Calculated properties

Crystal  Method  Remark  E_th (thermochemical, 0 K) [eV]
LaI(OH)⁻ + I dissociation channel of electron attachment to an isolated LaI2(OH) molecule  CCSD(T)//ωB97X-D3(BJ)  not checked against measurements  2.68
the gas-phase dissociative ionization e⁻ + AlCl2(SH) → AlCl2 + SH⁺ + 2 e⁻  B2GP-PLYP-D3(BJ)//ωB97X-D3(BJ)  not checked against measurements  14.22
H⁻ production by DEA to gas-phase SiHBr2I with SiBr2I as the neutral fragment  CCSD(T)//ωB97X-D3(BJ)  not checked against measurements  2.97
SnS⁻ + S dissociation channel of electron attachment to an isolated SnS2 molecule  PBE0-D3(BJ)//ωB97X-D3(BJ)  not checked against measurements  1.44
H⁻ production by DEA to gas-phase GaH2I with GaHI as the neutral fragment  r2SCAN-D4//ωB97X-D3(BJ)  not checked against measurements  2.45
reaction NbO(NH2)3(g) + e⁻ → NbO(NH2)2⁺(g) + NH2(g) + 2e⁻  CCSD(T)//ωB97X-D3(BJ)  not checked against measurements; some of this molecule's thresholds have a large triples correction; a structure keeps a stray imaginary mode  11.03
gas-phase ion-pair formation e⁻ + Hf(OEt) → Hf⁺ + OEt⁻ + e⁻  PBE0-D3(BJ)//ωB97X-D3(BJ)  not checked against measurements; an atom's spin-orbit lowering may be too small  10.18
electron-impact ion-pair formation from gas-phase MoCl5(NH2) giving MoCl4(NH2)⁺ and Cl⁻  PBE0-D3(BJ)//ωB97X-D3(BJ)  not checked against measurements  6.54